compound  symmetry  system  functional  remark  result
W segregant at the Ti-terminated Mo(110)/TiN(111) coincidence interface  -  areal solute density 1/0.98 nm⁻², commensurate 14:13 surface cells, θ = 0.8°, ε(TiN) = 0.2%, -2.7%  RPBE  the same calculation in r2SCAN missed its lab check; an idealized interface, with no sites tried inside the TiN  Rice-Wang ΔW_sep per solute, solute retained on the cleaved TiN surface (< 0 embrittling) 2.60 eV
bare AlN(10-10)  -  C atom (in CH3; bonded to 3 H, and to Al of the surface) of reacted SiMe3(NMe2) (split into C4H12NSi (on Al and N) and CH3 (on Al)), coverage 1.08 per nm²  PBEsol ΔSCF on r2SCAN+rVV10 geometries  not checked against measurements; other products may be lower  C 1s binding energy shift vs. C bound to 3 H and Si in gas-phase DMATMS -1.64 eV
gas-phase reaction GaH2Br → GaHBr + H  -  -  CCSD(T)//PBE0-D3(BJ)  not checked against measurements  BDE at 298 K 330.7 kJ/mol
fcc copper  -  diffusion of copper-site aluminum via copper vacancies, path: the lowest for long-range travel  RPBE  -  activation energy for migration 0.65 eV
gas-phase dissociative ionization e⁻ + α-terpinene → C9H13⁺ (SMILES C[CH]C1=CC=C(C)CC1) + CH3 + 2 e⁻  -  parent molecule: 1-isopropyl-4-methyl-1,3-cyclohexadiene  B2GP-PLYP-D3(BJ)//ωB97X-D3(BJ)  this method's mean absolute error is over its lab check's limit  thermochemical reaction threshold ΔE(0 K) 8.93 eV
H⁺ fragment ion production via e⁻ + SnH₃Cl → SnH₂Cl + H⁺ + 2e⁻ in the gas phase  -  -  CCSD(T)//ωB97X-D3(BJ)  not checked against measurements  thermochemical reaction threshold ΔE(0 K) 16.77 eV
a-InGaZnO₄ (low density, 5.53 g/cc)  -  Ga atom (bonded to 4 O at 1.81 to 1.86 Å) (the highest in coupling of 3 such), quenched, defect-free, sample ID 1  DFT (r2SCAN)  such values missed their lab check; a learned potential made the glass  ⁷¹Ga QCC (C_Q) 12.7 MHz; asymmetry parameter of the nuclear quadrupole interaction 0.68
Si2N2O  Cmc21  vacancy of O next to interstitial H, charge -2, spin 1/2, about C1 symmetry, nucleus: Si with 1 O at 1.64 Å and 3 N at 1.70 to 1.74 Å, 4.66 Å from the atom with the most spin  hybrid DFT (HSE06)  -  net spin within the atom's Voronoi cell 0.013 electrons; PAW-sphere s spin population of the atom 0.003 electrons; PAW-sphere p spin population of the atom 0.004 electrons; d-orbital spin population in the atom's PAW sphere 0.002 electrons
vacancy-compensated Ca-doped ZrO₂ (monoclinic, P21/c) with 3.12% Ca on cation sites and 1.56% vacancies on O sites  -  coherent with the (001) plane of the polar phase at -3% biaxial strain, in its own most stable orientation, one SQS supercell (Zr₃₁CaO₆₃)  DFT (LDA)  not checked against measurements  shortest pseudocubic lattice parameter 4.869 Å; length of the middle pseudocubic axis 5.058 Å; length of the longest pseudocubic cell edge 5.376 Å
slab model of the orthorhombic Pca21 HfO₂ (100) surface (free-standing, 8 cation layers)  -  c as the polar axis, unpassivated  r2SCAN+rVV10  the same calculation in HSE06 missed its lab check; the k-mesh can miss a band edge  mean bulk-based ionization potential (IP) of the top and bottom surfaces 8.04 eV
elementary step Al(CH₃CH(CH₂)CH₃)2* + TiCl₄* → Al(CH₃CH(CH₂)CH₃)2Cl* + TiCl₃* on γ-TiAl(110) with Al termination  -  -  rev-vdW-DF2  the program warned about an electronic state  Ti-Cl separation at the saddle point for the dissociating bond 4.09 Å; Al-Cl separation at the saddle point for the nascent bond 3.45 Å; imaginary frequency of the transition state (magnitude, rigid slab) 36 cm⁻¹; q_Bader(ads) at the TS -2.50 e; change in forward activation energy on including zero-point energy -0.01 eV
the gas-phase addition Nb((CH3)3CN)(N(CH3)2)3 + NH3 → Nb((CH3)3CNH)(N(CH3)2)3(NH2)  -  -  ωB97X-D3(BJ)  -  Hirshfeld partial charge on the Nb atom of the first reactant 0.78 e; separation between the H and N atoms of the second reactant's reacting bond 1.01 Å; Mayer bond order (MBO) of the reactive H–N bond in the second reactant 1.00
oxygen vacancy (V_O) close to the interface between amorphous SiO₂ and amorphous InGaZnO₄  -  5.5 Å into the amorphous SiO2 from interface 1, total charge +1, reaction: among the atoms of Si-H-Si, a step that breaks O-Si and Si-H and forms In-O, O-H and Si-Si  hybrid DFT (HSE06)  one path at one site in one model; not checked against measurements  reaction energy 1.48 eV
metallic rhodium  Fm3̄m  under uniaxial tension along [100], all other stress components relaxed  DFT (r2SCAN)  run without spin, though a magnetic state lies lower at the highest stress; past the first instability in r2SCAN  ε_trans along [010] at ε_axial = +27.5% -5.9 %; ε_trans along [010] at ε_axial = +30% -6.2 %; ε_trans along [010] at ε_axial = +32.5% -6.5 %; ε_trans along [010] at ε_axial = +35% -6.8 %; ε_trans along [010] at ε_axial = +37.5% -7.1 %
insertion reaction SiH₂I₂ + SiCl₂ → SiH₂ISiCl₂I in the gas phase  -  -  PW6B95-D3(BJ)//ωB97X-D3(BJ)  the same calculation in ωB97M-V missed its lab check on activation energies  singlet TS enthalpy relative to isolated reactants (T = 298 K) 17.4 kJ/mol
bare α-Al2O3(0001)  -  surface O atom (bonded to 3 Al, and to Hf of the adsorbate; 0.1 Å below the adsorbate-free surface's top heavy atom; one of 3 alike) beside intact adsorbed HfCl4, coverage 0.73 per nm²  r2SCAN ΔSCF on r2SCAN+rVV10 geometries  its lab check passed, but had no case like this; at best metastable, as a reacted form is lower  O 1s binding energy (referenced to the vacuum level of the adsorbate-free surface, calibrated to one measured line) 536.47 eV; O 1s chemical shift referenced to the substrate's own O 1s line 1.13 eV; O 1s initial-state shift vs. the substrate line 1.24 eV; final-state (screening) contribution to the O 1s binding energy shift from the substrate line -0.11 eV
gas-phase reaction Ti(C5Me5)(OEt)3 → Ti(C5Me5)(OEt)2 + OEt  -  -  ωB97M-V//PBE0-D3(BJ)  not checked against measurements  BDE at 298 K 346.5 kJ/mol; free energy change ΔG for the reaction at 298 K, 1 bar 285 kJ/mol; free energy change ΔG for the reaction at 500 K, 1 bar 241 kJ/mol; free energy change ΔG for the reaction at 700 K, 1 bar 198 kJ/mol
w-GaN:Y with Y at 16.7% of cation sites  -  ε = +2% (biaxial), (0001) film, Ga₄₀Y₈N₄₈ SQS supercell, collective wurtzite-to-wurtzite inversion via the layered-hexagonal geometry  DFT (r2SCAN)  -  Psp (half the switching charge along c) 111.3 μC/cm2
amorphous InGaZnO_x (In/Ga/Zn molar ratio 1/3/6)  -  O atom (neighbours Zn at 1.93 Å (which has 4 O), Zn at 2.02 Å (5 O), Zn at 2.05 Å (4 O), In at 2.12 Å (5 O)), quenched, defect-free, sample ID 3  r2SCAN ΔSCF  not checked against measurements; a learned potential made the glass  core-electron binding energy shift ΔCEBE of O 1s from the O mean in the defect-free film -0.83 eV
ion-pair production in the gas phase (e + C₂F₃Cl → C₂F₃⁺ + Cl⁻ + e)  -  parent molecule: chlorotrifluoroethylene  PBE0-D3(BJ)//ωB97X-D3(BJ)  not checked against measurements; a ground state's spin is unsure  thermochemical reaction threshold ΔE(0 K) 10.45 eV
a-Si₃N₄ surface at coverages of 4.3 nm⁻² for NH₂ and 4.3 nm⁻² for NH  -  C atom (bonded to 2 H, C and Al; one of 3 alike) of intact adsorbed AlEt3, at a coverage of 0.86/nm²  r2SCAN ΔSCF on r2SCAN+rVV10 geometries  not checked against measurements; one small patch, and a learned potential made the glass; the surface is metastable, as it has a lower form  binding-energy shift ΔEB of the C 1s level relative to C with 2 H, C and Al as neighbors in gaseous Et3Al -2.49 eV; initial-state part of the C 1s shift (relative to C bonded to 2 H, C and Al in gaseous AlEt3) -1.51 eV; final-state (screening) part of the C 1s shift (relative to C bonded to 2 H, C and Al in gaseous AlEt3) -0.98 eV
gas-phase ion-pair formation e⁻ + SiH2Et → SiHEt⁺ + H⁻ + e⁻  -  -  B2GP-PLYP-D3(BJ)//ωB97X-D3(BJ)  not checked against measurements  thermochemical reaction threshold ΔE(0 K) 10.36 eV
thermally activated (plasma-free) ALD of CoAl on CoAl(110) exposing both Al and Co, half-cycles in the order Co₂(CO)₈, AlH(CH₃)₂  -  doses: 10 Pa for 2 s then 100 Pa for 10 s, with 5 s purges  a mean-field microkinetic model on optB88-vdW//rev-vdW-DF2 (worse than guessing on published processes)  this model missed its lab check; growth from the precursor alone may be false; the model has no sink for the precursor's carbon, so any that stays limits growth; unlimited, CVD-like growth from an endless supply of gas, off the film's composition, with solid C favoured  net Al gain per ALD cycle at a substrate temperature of 100 °C 0.00 atoms/nm²; net Co gain per ALD cycle at a substrate temperature of 100 °C 15 atoms/nm²
vacant O site in amorphous In₂O₃  -  N = 180 atoms, sample 7  HSE06 (relaxed in HSE06) + transition-state theory with r2SCAN prefactors  a learned potential made the glass; not checked against measurements; corrected for the glass's own relaxation  activation energy of the defect diffusion coefficient, charge +2, 100–400 °C 1.63 eV; log10 of the diffusion prefactor in cm²/s (charge +2, 100 to 400 °C) 0.4